{"compound": "ZnSnO₂", "space_group": "C2/m", "system": "valence-band holes", "method": "r²SCAN with spin–orbit coupling", "highest power factor over relaxation time (300 K) [×10¹⁰ W/(m K² s)]": 15, "highest power factor over relaxation time (600 K) [×10¹⁰ W/(m K² s)]": 24}
{"compound": "Ba₂Ir₂SnSi", "space_group": "P4mm", "method": "r²SCAN+rVV10", "formation energy [eV/atom]": -0.64}
{"compound": "MnPd₄Au", "space_group": "C2/m", "method": "r²SCAN", "field gradient Vzz (Au) [×10²¹ V/m²]": 8.29, "field gradient's asymmetry (Au)": 0.42}
{"compound": "columbite-type ZnV₂O₆", "method": "r²SCAN", "electron polaron mass [m_e]": 11}
{"compound": "HfSe₂(0001) [P3̄m1] covered by GeSb₂Te₄(0001) [R3̄m]", "method": "r²SCAN+rVV10 with HSE06 band edges", "remark": "this method missed its lab check", "conduction offset (film less substrate) [eV]": 0.12}
{"compound": "monoclinic HfO₂", "system": "Nb_Hf–Oᵢ complex", "method": "HSE06", "binding energy (positive if they attract) (Nb_Hf(+1) + O_i(+2) → Nb_Hf–O_i(+3)) [eV]": -0.39, "binding energy (positive if they attract) (Nb_Hf(+1) + O_i(+1) → Nb_Hf–O_i(+2)) [eV]": -0.20, "binding energy (positive if they attract) (Nb_Hf(+1) + O_i(-2) → Nb_Hf–O_i(-1)) [eV]": 0.67, "binding energy (positive if they attract) (Nb_Hf(0) + O_i(-2) → Nb_Hf–O_i(-2)) [eV]": 0.19}
{"compound": "beta-Ga2O3", "space_group": "C2/m", "system": "Zr on Ga's site next to a vacancy of O", "method": "HSE06", "remark": "at or just beyond a band edge in HSE06", "transition level above valence band (0/-1) [eV]": 4.52, "transition level below conduction band (0/-1) [eV]": -0.32}
{"compound": "AgHg₂AlSe₄", "space_group": "I4̄2m", "system": "V_Se", "method": "HSE06", "remark": "further charges may be stable", "transition level above valence band (+2/0) [eV]": 0.70, "transition level below conduction band (+2/0) [eV]": 0.29}
{"compound": "LiAc2RuO6", "space_group": "C2/m", "method": "r²SCAN with spin–orbit coupling", "orbital moments (spins along [0.14 1 0.59], Ru) [μB]": -0.006, "orbital moments (spins along [1 −0.28 0.99], Ru) [μB]": -0.003}
{"compound": "CaMnIrP2", "space_group": "I-4m2", "method": "r²SCAN with spin–orbit coupling", "orbital moments (spins along c, Mn) [μB]": 0.006, "orbital moments (spins along [1 −1 0], Mn) [μB]": 0.041, "orbital moments (spins along [1 −1 0], Ir) [μB]": -0.015}
{"compound": "LaNbO₄", "space_group": "I4₁/a", "system": "vanadium dopant on a Nb site", "method": "r²SCAN with HSE06 band edges", "remark": "further charges may be stable", "transition level above valence band (+2/0) [eV]": 0.66, "transition level below conduction band (+2/0) [eV]": 5.11, "transition level above valence band (0/-1) [eV]": 4.29, "transition level below conduction band (0/-1) [eV]": 1.48, "transition level above valence band (-1/-2) [eV]": 4.64, "transition level below conduction band (-1/-2) [eV]": 1.14}
{"compound": "Zn₂OS", "space_group": "I4̄2d", "system": "Hᵢ, in the growth that favours it most", "method": "r²SCAN with HSE06 band edges", "formation energy with Fermi level at valence band top (charge 0) [eV]": 2.04}